* TiN(111) with 1 ML O in the next-layer N positions and H on one third of the O, band of the antisymmetric Ti-O stretch of O bonded to three Ti (16 modes per cell), 0.9 nm² cell: r²SCAN+rVV10 (remark: such values missed their lab check in r2SCAN+rVV10; an idealized termination) harmonic vibrational frequency of the band's lowest mode 391 cm⁻¹, harmonic wavenumber of the highest mode in the band 448 cm⁻¹
* amorphous ternary oxide containing indium and gallium in a mole ratio of 1 to 5, O atom (bonded to 3 Ga at 1.85 to 2.10 Å) (the higher in coupling of 2 such), defect-free, quenched sample 6: LAK on r²SCAN geometries (remark: such values missed their lab check; a learned potential made the glass) ¹⁷O QCC (C_Q) 4.11 MHz
* Ge(001)-(2×1):H, reaction Si3H8(g) + H* → Si2H5* + SiH4(g) (exchange with a surface group; the molecule's Si atom gives one of its own H atoms to the leaving group, and takes the surface's) at a surface Sn atom next to Ge, 2.56 nm² cell: transition-state theory on HSE06-D3(BJ)//r²SCAN+rVV10 (remark: not checked against measurements; a lower path may exist) log10 r (r in s⁻¹ per free site), from the gas phase at 1 Torr and 300 °C -8.4, log10 r (r in s⁻¹ per free site), from the gas phase at 1 Torr and 400 °C -6.9, log10 r (r in s⁻¹ per free site), from the gas phase at 1 Torr and 500 °C -5.8, log10 of the rate constant in s⁻¹ from the adsorbed state at 300 °C -1.9, log10 of the rate constant in s⁻¹ from the adsorbed state at 400 °C 0.3, log10 of the rate constant in s⁻¹ from the adsorbed state at 500 °C 2.0
* amorphous ternary oxide containing gallium and zinc in a mole ratio of 1 to 1, Ga atom (bonded to 4 O; 3.65 Å from the defect) at an O vacancy holding one H (charge +1; as H on metal; the missing O was bonded to 2 Ga and 1 Zn; nearest metals Ga at 1.8 Å, Zn at 2.1 Å, Ga at 2.8 Å, Zn at 2.9 Å and Ga at 3.2 Å): LAK on r²SCAN geometries (remark: such values missed their lab check; a learned potential made the glass) NQCC C_Q for Ga-71 12.2 MHz
* wurtzite gallium(III) nitride, Mn$_{\mathrm{Ga}}$-Sn$_{\mathrm{Ga}}$, charge +1, spin 2, about C1 symmetry, nucleus: Sn with 4 N at 2.02 to 2.05 Å, part of the defect, 3.27 Å from the atom with the most spin: DFT-HSE06 net spin within the atom's Voronoi cell 0.008 electrons, s-orbital spin population in the atom's PAW sphere 0.003 electrons, p contribution to the site's PAW-sphere spin magnetisation 0.003 electrons, d-orbital spin population in the atom's PAW sphere 0.004 electrons, atomic f spin population ρ$_f$ (PAW sphere) 0.001 electrons
* hexagonal cobalt (P6$_3$/mmc, no. 194), in tension along [2-1-13], other stresses relaxed: RPBE σ$_{true}$ (tension, ε = 1%) 2.52 GPa, σ$_{true}$ (tension, ε = 2.5%) 6.01 GPa, σ$_{true}$ (tension, ε = 5%) 10.7 GPa, σ$_{true}$ (tension, ε = 7.5%) 14.0 GPa
* parallel bilayer of H-WTe2 on GaS sliding from AbbA BcB to AbbA CaC stacking, sites lettered from the bottom, anions in capitals, strained to a common lattice: DFT (LDA) (remark: not checked against measurements) unit cell length a 3.503 Å, change in the electrostatic potential jump, upper minus lower vacuum 82.6 mV, switchable P_2D (half the absolute change in vertical dipole per area) 0.366 pC/m, interlayer slip barrier from AbbA CaC stacking 27.19 meV per unit cell, sliding barrier per area (out of AbbA CaC stacking) 2.558 meV/Å², sliding barrier (out of AbbA BcB stacking) 8.29 meV per unit cell
* dissociation of adsorbed CH$_2$NH$_2$ into adsorbed CH$_2$ and NH$_2$ on the (101) surface of θ-CuAl$_2$, Al/Cu-terminated: harmonic transition-state theory on optB88-vdW//rev-vdW-DF2 (remark: the same calculation in rev-vdW-DF2 missed its lab check on barriers) log10 k$_f$(200 °C) in s⁻¹ 1.2, log10 k$_f$(300 °C) in s⁻¹ 3.5, log10 k$_f$(400 °C) in s⁻¹ 5.1, log10 of the backward rate constant in site⁻¹ s⁻¹ at 300 °C and unit coverages -1.4
* ScAl7N8 (Cm), Br on N's site, an ordered alloy, on the 2a site with 4 Al neighbours at a mean 1.94 Å: DFT-r2SCAN QTAIM charge of the Br atom with the defect in the +2 charge state -0.95 e
* amorphous ternary oxide containing gallium and zinc in a mole ratio of 5 to 1, Ga atom (bonded to 4 O at 1.85 to 1.87 Å), defect-free, quenched sample 8: LAK on r²SCAN geometries (remark: such values missed their lab check; a learned potential made the glass) NQCC C_Q for Ga-71 11.4 MHz
* O_i in the interfacial region of HfO$_2$ on Si(001), 6.5 Å into the amorphous HfO2 from interface 1, the upper (001) face of Si against HfO2, bonded to 3 Hf + 1 O at charge 0, bonded to 3 Hf at charge -2, Fermi level at the VBM of Si, against O2 molecules: DFT-HSE06 (remark: one site in one model; not checked against measurements) formation energy for a defect charge of 0 1.20 eV
* hafnon (hafnium orthosilicate), La$_{\mathrm{Hf}}$-H$_{\mathrm{i}}$, charge -1, spin 1/2, about C1 symmetry, nucleus: O with 1 Si at 1.61 Å, 1 Hf at 2.11 Å and 1 La at 2.34 Å, 2.0 Å from the atom with the most spin: PBEsol on HSE06 geometries (remark: this charge is never the stable one) isotropic ¹⁷O HFCC -51.3 MHz, anisotropic ¹⁷O hyperfine coupling constant b (A∥ = a + 2b) -12.1 MHz, C$_Q$(¹⁷O) -2.86 MHz, net spin within the atom's Voronoi cell 0.073 electrons
* alpha-bismuth triselenide, point defect Cu$_{\mathrm{Bi}}$: HSE06 + a hydrogenic model with r²SCAN's band mass (remark: spin-orbit coupling matters here, and is left out; less sure for a partly filled d or f shell; this method missed its lab check) (-/2-) double acceptor level above the valence band 0.00 eV, (-/2-) double acceptor level below the conduction band 0.84 eV
* [VF(OH)$_2$(H$_2$O)$_3$](aq), octahedral, triplet: B3LYP-D4/C-PCM with no outer waters maximum harmonic vibrational wavenumber 3837 cm⁻¹
* o-hafnium dioxide (Pca2$_1$, no. 29), La$_{\mathrm{Hf}}$-La$_{\mathrm{Hf}}$, charge -1, spin 1/2, about C1 symmetry, nucleus: La with 8 O at 2.21 to 3.02 Å, part of the defect, 4.72 Å from the atom with the most spin: DD-PBE0 on HSE06 geometries (remark: this charge is never the stable one; the defect's images may have set the spin's place; the electron may be partly the host's own) net spin within the atom's Voronoi cell 0.009 electrons
* OH-terminated anatase TiO$_2$(001) (4.7 terminal OH nm⁻²), surface O atom (bonded to Ti, and to Si of the adsorbate; accepting an H bond from O; 0.1 Å above the adsorbate-free surface's top heavy atom) beside the adsorbed product of the step O-H* + SiH2Cl2 → O-SiH2Cl* + HCl, coverage 0.78 per nm²: PBEsol ΔSCF on r²SCAN+rVV10 geometries (remark: its lab check passed, but had no case like this; the real surface's full reconstruction is left out; the product may have lower forms) O 1s core-level binding energy (CLBE, from the surface's pre-adsorption vacuum level, aligned to one measured peak) 536.71 eV, XPS chemical shift of O 1s from the substrate component 1.02 eV
* AlP (F-43m) with Mg on 1.56% of the Al sites (3.8×10²⁰ cm⁻³), periodic array of neutral dopants, at the undoped r2SCAN lattice, no spin-orbit coupling: LAK on r²SCAN geometries (remark: not checked against measurements) doping-induced valence band edge shift (aligned at the host cores) 0.072 eV, band-unfolding weight of the VBM state 82 %, percentage contribution of magnesium to the valence band maximum (VBM) 1.0 %, CBM shift upon doping, with host-core alignment 0.025 eV, unfolded weight at the conduction band edge E$_c$ 99 %, percentage contribution of magnesium to the conduction band minimum (CBM) 0.2 %
* dissociation of adsorbed N₂H₄ into adsorbed NH₂NH and H on CH₂CHCH₂-precovered Rh(211) (2.8 CH₂CHCH₂ per nm²), periodic surface cell of 1.07 square nanometres: r²SCAN+rVV10//rev-vdW-DF2 (remark: the same calculation in rev-vdW-DF2 missed its lab check on clean surfaces' barriers; the layer rearranges into a higher form than its reference, and a lower one may exist; the slab's lower magnetic state isn't used) reverse barrier height, E$_b$,rev, from products at infinite separation on the surface 1.06 eV
* single nickel adatom at the B-type step edge, with its triangular microfacet, on aluminum (111): DFT-PBEsol (remark: the same calculation in r2SCAN+rVV10 missed its lab check on barriers; the adatom is metastable, as it's lower once it enters or rearranges the surface) energy barrier for adatom hops across the upper terrace 0.163 eV, ledge diffusion barrier, hopping at the foot of the step 0.552 eV, descent saddle-point energy for the hop mechanism, relative to the upper-edge adsorption site 0.433 eV, Schwoebel barrier for hopping over the step edge (descent saddle less terrace saddle) 0.371 eV, E$_a$ for step descent by exchange (initial state at the upper step edge) 0.007 eV, Ehrlich-Schwoebel (ES) barrier, exchange mechanism, as descent saddle minus terrace saddle -0.055 eV
* alpha-Al2O3 (R-3c), C on Al's site next to La on Al's site, charge -1, C1 symmetry, atom: the defect's C, with 2 O as neighbours: DFT-r2SCAN highest single-atom vibrational wavenumber with all other atoms frozen 914 cm⁻¹, Einstein wavenumber along the intermediate principal axis (all other atoms fixed) 826 cm⁻¹, single-atom vibrational frequency in the softest direction with all other atoms frozen 471 cm⁻¹
* amorphous In-Zn oxide (In:Zn = 2:1), Zn atom (bonded to 5 O; to 4 O without the defect; 2.84 Å from the defect) at interstitial H (charge -1; as a hydroxyl; nearest metals Zn at 2.4 Å, In at 2.5 Å, Zn at 2.8 Å, Zn at 2.8 Å and Zn at 2.9 Å): HSE06 on r²SCAN geometries (remark: such values missed their lab check; a learned potential made the glass; it may ionize in a larger cell; metals trap two of the electrons, and in HSE06 such forms are almost never as stable as charge +1; includes a lasting rearrangement of the glass) C_Q(⁶⁷Zn) -9.8 MHz
* β-Si$_3$N$_4$(0001) with 6.0 × 10¹⁴ Cl/cm² and 6.0 × 10¹⁴ NH/cm², etch step (*N)2(*NH)SiCl + H2O(g) → (*N)(*NH)SiCl(OH) + *NH (H2O breaking the Si-N back bond (to *N)), 1.50 nm² cell: r²SCAN+rVV10 Si–O distance of the newly created bond at the product geometry 1.66 Å, N–H distance of the newly created bond at the product geometry 1.02 Å
* amorphous multicomponent oxide with In, Ga and Zn cations in a mole ratio of 2:1:2, O atom (bonded to 2 In and 1 Ga; 3.27 Å from the defect) at interstitial H (charge +1; as a hydroxyl; nearest metals Zn at 2.4 Å, In at 2.7 Å, In at 2.7 Å, In at 2.8 Å and Zn at 2.9 Å): HSE06 on r²SCAN geometries (remark: such values missed their lab check; a learned potential made the glass) ¹⁷O QCC (C_Q) 5.16 MHz
* monoclinic ZrO$_2$($\bar{1}$11) with a hydroxylated surface: terminal OH 2.3 nm⁻², bridging OH 2.3 nm⁻², H$_2$O 2.3 nm⁻², reaction O-H* + SiH3(NiPr2) → O-SiH3* + HNiPr2 (first ligand exchange), 1.33 nm² cell: HSE06-D3(BJ)//r²SCAN+rVV10 (remark: not checked against measurements; other bonds change too) reactant adsorption energy (negative if bound) -1.42 eV, energy of the separated products relative to the separated reactants -0.69 eV, reaction energy from separated reactants to adsorbed products, before desorption -1.73 eV, desorption energy E$_{des}$ (gaseous product) 1.04 eV